DFT results

Pt2BeSi in Pmn21 by r2SCAN → bulk modulus 180 GPa
KSr<sub>2</sub>Ti<sub>2</sub>OsO<sub>9</sub> in P-3m1, No. 164 by r²SCAN+U → bulk modulus 188 GPa
double perovskite Gd<sub>2</sub>NiMnO<sub>6</sub> by r²SCAN+U → bulk modulus 188 GPa
CaScVO4 in Pnma by r2SCAN → bulk modulus 170 GPa
FeNiB in Pnma, No. 62 by r2SCAN → bulk modulus 246 GPa
Li<sub>2</sub>CuO<sub>2</sub> in Immm, No. 71 by r²SCAN+U+rVV10 → bulk modulus 103 GPa
RbZnSb in P4/nmm by r²SCAN+rVV10 → bulk modulus 25 GPa
BiGaSe<sub>2</sub> in R-3m, No. 166 by r²SCAN+D4 → bulk modulus 41 GPa
TiW<sub>2</sub>O<sub>6</sub> in P4<sub>2</sub>/mnm, No. 136 by r²SCAN+U+rVV10 → bulk modulus 261 GPa
metacinnabar (HgS) by r²SCAN+rVV10 → bulk modulus 62 GPa; vs measured: HgS (phase not stated): bulk modulus 68.6 GPa
Ge<sub>2</sub>Sb<sub>4</sub>Se<sub>3</sub> in P-3m1, No. 164 by r²SCAN+D4 → bulk modulus 31 GPa
Ca2Mg4NiS7 in R-3m by r2SCAN → bulk modulus 77 GPa
TiRuO<sub>4</sub> in I4<sub>1</sub>md, No. 109 by r2SCAN → bulk modulus 248 GPa
Li<sub>2</sub>Fe<sub>3</sub>Pd<sub>3</sub>Al<sub>8</sub> in Pm-3m, No. 221 by PBEsol → bulk modulus 135 GPa
MnIrSi in Pnma by r2SCAN → bulk modulus 181 GPa
Ta<sub>20</sub>Os<sub>7</sub>Au<sub>3</sub> in Amm2, No. 38 by r2SCAN → bulk modulus 257 GPa
Fe17O24 in Pm by r²SCAN+U → bulk modulus 169 GPa
MnZrO3 in R3c by r2SCAN → bulk modulus 176 GPa
Ca2ZrO4 in P21/c by r2SCAN → bulk modulus 132 GPa
Fe<sub>4</sub>CoAl<sub>5</sub> in P4/m, No. 83 by r2SCAN → bulk modulus 145 GPa
Mn2RhGe in I-4m2 by r2SCAN → bulk modulus 137 GPa
CoPtSn<sub>2</sub> in P-3m1, No. 164 by PBEsol → bulk modulus 144 GPa
AlMoO3 in P21/m by r²SCAN+U → bulk modulus 126 GPa
Mo<sub>2</sub>Mn<sub>3</sub>Si in P6<sub>3</sub>/mmc, No. 194 by PBEsol → bulk modulus 268 GPa